Simulation summary

Crystal & Space group & System & Functional & Remark & Result & measured \\
\hline
Ga₃AlPAs₃ & #25 & - & GFN1-xTB (tight binding) & - & volume 23.1 A^3/atom & - \\
enargite-type Cu₃PS₄ & - & -1.5% (010) biaxial strain & GGA-PBEsol & without LO-TO splitting & highest phonon wavenumber at q = 0 (without LO–TO splitting) 502 1/cm & unstrained Cu3PS4 (Pmn21): highest zone-centre phonon 539 cm⁻¹ (298 K, A' mode, IR and Raman) \\
Pt3Se4Te2 & P-3m1 & - & rVV10 & - & density of electronic states g(E) within roughly 0.2 eV on either side of the Fermi level 0.365 states/eV per atom; G_VRH 27.13 GPa; aggregate Young's modulus Y (VRH) 69.33 GPa; elastic stiffness coefficient c11 144.8 GPa; elastic stiffness coefficient c12 50.05 GPa; elastic stiffness coefficient c13 36.00 GPa & - \\
Mg₅SeS₂Te₂ & #44 & - & GGA-PBEsol & - & total (electronic + ionic) dielectric constant 7.7 & - \\
Sc₄Te₃ & #166 & - & rVV10 & - & elastic stiffness coefficient c33 89.88 GPa; elastic stiffness coefficient c44 40.30 GPa; Poisson's ratio νH in the Hill approximation 0.283; speed of sound (longitudinal, polycrystalline) 4.392 km s⁻¹; speed of sound (shear waves, polycrystal) 2.416 km s⁻¹; Debye temperature from elastic constants 268.9 K & - \\
Sr3MgO & Pm-3m & - & LDA & - & volume 27.4 A^3/atom & - \\
AlNbO₄ & #30 & +2.4% strain applied along the [100] axis & GGA-PBEsol & - & strain energy Es 5.455 meV per atom; applied uniaxial stress (σ > 0 for tension) 7.255 GPa & - \\
Ag₂Ga₂S₃Te & #5 & +1.5% (001) biaxial strain & GGA-PBEsol & without LO-TO splitting & highest phonon wavenumber at q = 0 (without LO–TO splitting) 327 1/cm & - \\
ScCo₂Pb & #225 & - & GGA-PBEsol & without LO-TO splitting & highest phonon wavenumber at q = 0 (without LO–TO splitting) 244 1/cm & - \\
ZnHgSeTe & #156 & -1.5% (001) biaxial strain & GGA-PBEsol & - & volume 27.7 A^3/atom & - \\
TiSnO₄ & #119 & - & rigid-ion Morse (force field) & - & volume 12.3 A^3/atom & - \\
Ir₂Si₃Ge & #6 & - & r²SCAN & - & E_form -0.36 eV per atom & - \\